cubic In3AlAs4 (P-43m, no. 215), substitutional Mo impurity at the Al site (MoAl), alloy with ordered site occupancies by HSE06 hybrid DFT => nearest-neighbour Mo–As distance, charge state 0 2.52 Å, off-center distance of the Mo dopant, charge state 0 0.13 Å